- MgAg2ZrSe4 [I-4, No. 82], biaxially strained by +3.6% in the (001) plane: AM05 electron effective mass 0.72 electron masses
- Mg2ZnBN3 [P63/mmc, No. 194]: GLLB-SC electron effective mass 0.25 electron masses
- Mg3WN4 [C2/m, No. 12]: mBJ electron effective mass 1.52 electron masses
- face-centered cubic Ar: optB86b-vdW electron effective mass 0.57 electron masses; vs measured: electron mass = 0.45 m_e (solid, from Wannier series of methyl iodide impurity, impurity absorption spectra)
- BaSrZr2O6 [Amm2, No. 38], (100) plane strained biaxially by +2%, remaining dimensions unchanged: mBJ (remark: doubtful: the result may have an error that comes from the set-up or the analysis) electron effective mass 0.74 electron masses
- NaBaCoH6 [F-43m], +2.25% shear strain between [110] and [001]: PBEsol (remark: doubtful) electron effective mass 0.93 electron masses
- Tl2O [R-3m], -0.75% uniaxial strain along [11-20]: LDA (remark: doubtful: the gap is so narrow that the bands may be inverted) electron effective mass 0.10 electron masses
- NaLaRuH6 [F-43m, No. 216]: SCAN+rVV10 electron effective mass 0.75 electron masses
- CaGaSbS [R3m, No. 160]: r2SCAN electron effective mass 0.08 electron masses
- SrB2PtO6 [R-3, No. 148], (0001) plane strained biaxially by -3.6%, remaining dimensions unchanged: r2SCAN electron effective mass 2.07 electron masses
- C3H5N3O8 [Cmc21, No. 36], under an applied pressure of 2 GPa: r²SCAN+D3(BJ) (remark: doubtful: two programs disagree under rVV10) electron effective mass 6.37 electron masses
- Ac2HfN2S2 [I4/mmm]: HSE06 electron effective mass 0.39 electron masses